Computed values

* Hf2MoPd in Fm-3m, (110) surface, 6.9 Å thick film: DFT-r2SCAN vacuum work function 4.3 eV
* HfTiNi2 in R-3m, (11-20) surface, 8.3 Å film: DFT (LDA) vacuum work function 4.1 eV
* Ba2Ga3Si in P-6m2, (11-20) surface, 8.6 Å thick film: BLYP vacuum work function 2.2 eV
* CoCu2RuTi4 in P4mm, (110) surface, 8.6 Å thick film: DFT-PBEsol vacuum work function 4.4 eV
* Y3RhNi in P21/m, (010) surface, 7.9 Å film: DFT (LDA) vacuum work function 2.5 eV
* W2PtPd3 in Pmm2, (110) surface, 6.8 Å film: DFT-HSE06 vacuum work function 5.2 eV
* LaCoNiAs2, (100) film, about 8 Å thick, with Nd for the outermost La: DFT-PBEsol vacuum work function 4.1 eV
* Cr5V in Cmmm, (010) surface, 12.0 Å thick film: r2SCAN+rVV10 vacuum work function 5.0 eV
* AuCo2Sn4 in R-3m, (10-11) surface, 10.7 Å thick film: DFT-PBEsol vacuum work function 4.4 eV
* Pd2PtZn3Zr3 in P-62m, (10-10) surface, 6.2 Å thick film: DFT-PBEsol vacuum work function 3.8 eV
* MgAgSn in F-43m, (110) surface, 4.6 Å film: DFT-HSE06 vacuum work function 4.2 eV
* AsBaSb in P21/m, (010) surface, 8.5 Å thick film: DFT-PBEsol vacuum work function 3.4 eV
* Cu4Sn2Sr in I4/mcm, (101) surface, 11.2 Å thick film: DFT-PBEsol vacuum work function 3.9 eV
* MgY5Sc4 in P4/mmm, (110) surface, 9.7 Å film: DFT-r2SCAN vacuum work function 2.9 eV
* CHfTeZr in P-3m1, (11-20) surface, 7.0 Å thick film: DFT-PBEsol vacuum work function 3.9 eV
* CGe4Sn3 in P3m1, (11-20) surface, 10.1 Å thick film: HISS vacuum work function 4.8 eV